Calculated properties

Calculations on an O atom (bonded to 3 In at 2.15 to 2.17 Å) in amorphous InGaZnO4 with a low mass density of 5.24 g cm⁻³ (defect-free, quenched sample 7) with LAK on r2SCAN geometries (remark: such values missed their lab check; a learned potential made the glass) yield a ¹⁷O quadrupole coupling constant (C_Q) of 4.54 MHz.
With HSE06, we obtain for B2 OsSi (r2SCAN structure) a Sharvin conductance per unit area through the (001) plane of 0.461 ×10¹⁵ S/m², a Sharvin conductance per unit area through the (110) plane of 0.484 ×10¹⁵ S/m² and a Sharvin conductance per unit area through the (111) plane of 0.497 ×10¹⁵ S/m².
Calculations on gaseous CH3CHNHC(CH3)NCH(CH3)2 with ωB97M-V//ωB97X-D3(BJ) (remark: not checked against measurements) yield an IP_ad of 5.48 eV.
With HSE06+D3(BJ)//r2SCAN+rVV10, we obtain for a 4-atom Bi cluster on bare monoclinic HfO2(-111) (lowest form found, unreacted with the surface) (remark: the same calculation in r2SCAN+rVV10 missed its lab check) a binding energy per atom relative to isolated adatoms (positive = bound) of 1.33 eV, a cluster binding energy per atom with respect to atoms in vacuum (> 0 if bound) of 2.50 eV and an E_2 + E_2 − EN (adsorbed clusters, N the total number of atoms) of 1.89 eV.
With transition-state theory on optB88-vdW//r2SCAN+rVV10, we obtain for MoCl5 adsorbed on a full inhibitor layer of butyl(dimethylamino)dimethylsilane (bound by SiMe2(nBu)(NMe2) + H* → SiC6H15* + C2H7N; 2.1 per nm²) on a-SiO2 slab with 4.1 surface OH per nm² (1.45 nm² cell) (remark: not checked against measurements; one patch of a glass that a learned potential made; the slab has a lower form; with estimated vibrations) an Arrhenius activation energy for molecular desorption (400 °C) of 0.73 eV, a log10 of the molecular desorption rate constant in s⁻¹ at 250 °C of 9.5, a log10 of the molecular desorption rate constant in s⁻¹ at 400 °C of 11.1 and a log10 of the molecular desorption rate constant in s⁻¹ at 550 °C of 12.1.
Calculations on the reaction [C4H4S]* + Ru(tmm)(CO)3 → [C4H4S]Ru(tmm)(CO)2* + CO (Ru(tmm)(CO)3 = tricarbonyl(trimethylenemethane)ruthenium) at a full inhibitor layer of thiophene (bound by thiophene → C4H4S*; 2.5 per nm²) on clean Ru(0001) (1.57 nm² cell, gas at 10 Pa) with transition-state theory on r2SCAN+rVV10 (remark: not checked against measurements; an unconfirmed saddle; the product can fall back, so it assumes a further step that takes 1 s; the separated products may be too high; with estimated vibrations) yield a base-10 logarithm of the per-site net rate in s⁻¹ at 150 °C, assuming no competing reactions of 1.7, a base-10 logarithm of the per-site net rate in s⁻¹ at 250 °C, assuming no competing reactions of 1.0 and a base-10 logarithm of the per-site net rate in s⁻¹ at 350 °C, assuming no competing reactions of -0.6.
Calculations on the N-F pair (N_O–F_O) in α-Al2O3 (in its lowest form at each charge) with DD-r2SCAN (remark: not checked against measurements) yield a trace of the relaxation volume tensor for q = +1, EF at the VBM of 3.8 Å3 and a charge-state +1 relaxation volume, Fermi level pinned to the conduction band edge of 11.9 Å3.
Calculations on a substitutional vanadium impurity at the Zn site in OZn with r2SCAN yield a closest vanadium–oxygen distance, charge state +3 of 1.74 Å, a V off-site displacement, q = +3 of 0.02 Å, a closest vanadium–oxygen distance, charge state +2 of 1.82 Å, a V off-site displacement, q = +2 of 0.03 Å, a closest vanadium–oxygen distance, charge state +1 of 1.92 Å and a V off-site displacement, q = +1 of 0.03 Å.
Calculations on gaseous Si(OSiH3) (name: (siloxo)silicon) with binary-encounter-Bethe (BEB) theory on Hartree-Fock orbitals with an ωB97M-V threshold (remark: not checked against measurements) yield a k_ion (Maxwellian electrons, kBT = 2 eV) of 1.1e-15 m³/s, a k_ion (Maxwellian electrons, kBT = 3 eV) of 4.7e-15 m³/s, a k_ion (Maxwellian electrons, kBT = 5 eV) of 2e-14 m³/s and a k_ion (Maxwellian electrons, kBT = 10 eV) of 7.9e-14 m³/s.
With rev-vdW-DF2, we obtain for the O-transfer step from adsorbed MoOF2 to the Mo(111) surface, MoOF2* → MoF2* + O* a length of the breaking Mo-O bond in the transition state of 3.55 Å, an abs(ν_imag) at the TS, rigid slab of 88 1/cm, a net atomic Bader charges summed over the adsorbate in the transition state of -1.70 e and a zero-point energy correction to the forward activation energy of -0.02 eV.
With rev-vdW-DF2//r2SCAN+rVV10, we obtain for MoOF4 adsorbed on a full inhibitor layer of aniline (bound by aniline → C6H6N* + ½ H2; 2.0 per nm²) on clean W(110) (1.48 nm² cell) (remark: not checked against measurements) an adsorption energy of the intact molecule, negative when bound of -3.89 eV.
With transition-state theory on rev-vdW-DF2//r2SCAN+rVV10, we obtain for the reaction SiCl4(g) → SiCl3* + Cl* (dissociative adsorption) at two neighbouring top atoms (bare Si and bare Si) on otherwise H-covered Si(111) (1.15 nm² cell) (remark: r2SCAN+rVV10 missed its lab check on barriers) a common logarithm of the rate constant in s⁻¹ for the adsorbed reactant to cross the barrier at 800 °C of 11.1 and a common logarithm of the rate constant in s⁻¹ for the adsorbed reactant to cross the barrier at 1000 °C of 11.3.
With HSE06 ΔSCF on r2SCAN+rVV10 geometries, we obtain for an N atom (bonded to C and Ta) of gaseous (tert-butylimido)tris(diethylamido)tantalum (Ta(NtBu)(NEt2)3) (isolated molecule) (remark: its lab check passed, but lacked some of these elements) a binding energy Eb of the nitrogen 1s level with respect to the vacuum level on a scale anchored to one measured peak of 401.61 eV and a N 1s CLS relative to N coordinated to 3 H in an isolated NH3 molecule of -3.91 eV.
With r2SCAN on HSE06 geometries, we obtain for Zn on Si's site in 4H-SiC (P63mc) (4H polytype, charge -1, spin 1/2, on the hexagonal site of Si, about Cs symmetry, nucleus: C with 4 Si at 1.89 to 1.90 Å, 2.93 Å from the atom with the most spin, mean of 2 alike) a Voronoi atomic spin population ρ of 0.055 electrons.
With transition-state theory on r2SCAN+rVV10, we obtain for the reaction Ta-O + NH3 → Ta-NH2 + H-O of one molecule with one Ta-O bond in Ta2O5 (amorphous) (at one 2.04 Å bond picked for a low transition state, with the attacked Ta bonded to 6 O, and the leaving O to 2 Ta at an angle of 110° to the bond) (remark: not checked against measurements; a learned potential made the glass; other bonds change too; the search is unsure in glasses with a metal; includes the molecule's move from another atom, where it may react more easily; the attacked bond doesn't fully break; no tunnelling or back reaction) a log10 of the reaction rate constant k in s⁻¹ at 400 °C, starting from the molecular precursor state beside the bond of 8.8 and a log10 of the reaction rate constant k in s⁻¹ at 900 °C, starting from the molecular precursor state beside the bond of 10.8.
Calculations on a C atom (bonded to H, C and N, and to Ir of the surface) of intact adsorbed pyrrole on p(2×2)-O/Ir(111) (0.25 ML, fcc hollow) (coverage 0.98 per nm²) with r2SCAN ΔSCF on r2SCAN+rVV10 geometries (remark: its lab check passed, but had no case like this; a bond of the surface opens) yield a C 1s core-level binding energy relative to EF (calibrated against one experimental peak) of 285.08 eV.
Calculations on [Co(C3H4N2)(H2O)5]³⁺ dissolved in water (octahedral, quintet, ligand bound by 1 ring N, protonated at ring N; ligand, in any protonation state: imidazole) with ωB97M-V/SMD//B3LYP-D4 with no outer waters (remark: a ligand is largely a radical, so the oxidation state is only formal; a species may have a lower form) yield an orbital energy of the HOMO of -10.788 eV, a LUMO energy (may be a diffuse state) of -3.557 eV, a ΔE_solv (continuum model) of -1708.2 kJ mol⁻¹ and a μ about the COM of 6.52 D.
Calculations on AlN (wurtzite), Ca content 8.33% and V content 4.17% of cation sites (stress-free, one quasi-random Al42Ca4V2N48 cell, lowest unconstrained path found for polarization reversal in 48 formula units) with HSE06 on r2SCAN+rVV10 geometries yield a computed bandgap (at the transition state) of 2.29 eV.
With PBE0-D3(BJ)//ωB97X-D3(BJ), we obtain for the gas-phase ligand exchange Ir(acac)(CO)2 + Al(CH3)2Cl → IrCl(CO)2 + Al(acac)(CH3)2 (acac: acetylacetonate) (remark: not checked against measurements) a ΔHr(T = 298 K) of -9.5 kJ mol⁻¹.
Calculations on Br substituting for one Nb atom at a depth of 3.3 Å in Si-terminated NbSi2(10-12) (Br relaxes off the site) with r2SCAN+rVV10 on rescaled rev-vdW-DF2 geometries (remark: the same calculation in rev-vdW-DF2 missed its lab check on pure metals; a host atom moved far off its site; metastable, as a structure with a displaced host atom lies over 1 eV lower; reference state: a host atom moved far off its site) yield a segregation energy ΔE_seg referenced to a like site 4.1 Å beneath the surface (negative values favour this site) of -0.40 eV.
With r2SCAN, we obtain for layered hexagonal (held flat) Al0.75Sc0.25N with Ga on 8.33% of the cation sites (clamped to the wurtzite phase's (0001) plane at +1% biaxial strain, one quasi-random Al32Sc12Ga4N48 cell) (remark: not checked against measurements) a lattice parameter a of 3.259 Å and a lattice constant c of 4.477 Å.
With transition-state theory on CCSD(T)//PBE0-D3(BJ), we obtain for the gas-phase reaction Ta(OEt)5 → Ta(OH)(OEt)4 + C2H4 (remark: not checked against measurements) a log10 of the high-pressure-limit unimolecular rate constant k∞ in s⁻¹ at 200 °C of -15.6, a log10 of the high-pressure-limit unimolecular rate constant k∞ in s⁻¹ at 300 °C of -10.5 and a log10 of the high-pressure-limit unimolecular rate constant k∞ in s⁻¹ at 400 °C of -6.9.
With ωB97M-V/SMD//B3LYP-D4 with 12 explicit outer waters, we obtain for the aqueous equilibrium [Zn(H2O)6]²⁺ + HPO4²⁻ ⇌ [Zn(HPO4)(H2O)5] + H2O (ligand, in any protonation state: phosphate) (remark: this method missed its lab check; the method's mean absolute error on like measurements is 1.8 log units) a log K for binding at 25 °C of 5.0 and a ΔG°_rxn(25 °C) of -28.6 kJ mol⁻¹.
Calculations on gaseous ReOF⁺ (quartet, cation of: fluorooxorhenium) with ωB97X-D3(BJ) yield an energy of zero-point vibrations of 0.131 eV.
With r2SCAN+rVV10, we obtain for wurtzite ZnO with 25% Cd on the cation sublattice ((0001) film at +1% biaxial strain, one quasi-random Zn36Cd12O48 cell) (remark: not checked against measurements) a k_t² of 14.1 %.
With r2SCAN-D4//ωB97X-D3(BJ), we obtain for the gas-phase ion-pair formation e⁻ + AlHMeCl → AlHMe⁺ + Cl⁻ + e⁻ (remark: not checked against measurements) a 0 K thermochemical threshold energy of 8.30 eV.
Calculations on the reaction N-H* + Sn(NMe2)4 → N-Sn(NMe2)3* + HNMe2 (first ligand exchange) on NH2/NH-terminated β-Si3N4(0001) (6.0 NH2 nm⁻², 6.0 NH nm⁻²) (1.50 nm² cell) with r2SCAN+rVV10 (remark: this method missed its lab check on barriers; a higher saddle may lie on the way) yield an activation barrier relative to the adsorbed state of 1.00 eV, an apparent barrier referenced to separated reactants of 0.09 eV and a reverse activation barrier measured from the adsorbed final state of 0.45 eV.
With r2SCAN+rVV10, we obtain for one Pb atom on defect-free freestanding single-layer 1T-HfS2 (where it lands) (remark: this method missed its lab check) a distance of the atom from the monolayer mid-plane of 3.35 Å.
With r2SCAN, we obtain for wurtzite Al0.75Sc0.25N with In on 4.17% of the cation sites (stress-free, one quasi-random Al34Sc12In2N48 cell, uniform polarization reversal through the layered hexagonal structure) (remark: not checked against measurements) a polarisation switching barrier of 153.0 meV per formula unit, an end-point energy difference of the switching path (final minus initial) at fixed dopant arrangement of 6.8 meV per formula unit and a spontaneous polarisation along c, taken as half the switched charge of 117.6 μC/cm2.
Calculations on C2Lu2Re (Pnma) (r2SCAN structure, axes b < a < c) with PBEsol yield a Sharvin conductance per unit area through the (001) plane of 0.250 ×10¹⁵ S/m², a Sharvin conductance per unit area through the (100) plane of 0.320 ×10¹⁵ S/m², a Sharvin conductance per unit area through the (010) plane of 0.301 ×10¹⁵ S/m², a Sharvin conductance per unit area through the (110) plane of 0.321 ×10¹⁵ S/m², a Sharvin conductance per unit area through the (101) plane of 0.291 ×10¹⁵ S/m² and a Sharvin conductance per unit area through the (011) plane of 0.311 ×10¹⁵ S/m².
With ωB97M-V//ωB97X-D3(BJ), we obtain for the gas-phase dissociation (CH2SiCl2)2⁺ → C2H4Cl3Si2 (SMILES Cl[Si]1C[Si](Cl)(Cl)C1) + Cl⁺ (parent molecule: 1,1,3,3-tetrachloro-1,3-disilacyclobutane) (remark: not checked against measurements) a fragmentation energy at 0 K of 8.06 eV.
Calculations on polar orthorhombic (Pca21) Hf0.5Zr0.5O2 with La on 6.25% of the cation sites and compensating vacancies on 1.56% of the O sites ((001) film at 0% biaxial strain, one quasi-random Hf15Zr15La2O63 cell) with r2SCAN+rVV10 yield an effective CN of La of 6.5, a mean bond length at La sites of 2.393 Å, an effective CN of Hf of 6.7, a mean bond length at Hf sites of 2.133 Å, an effective CN of Zr of 6.5 and a mean bond length at Zr sites of 2.141 Å.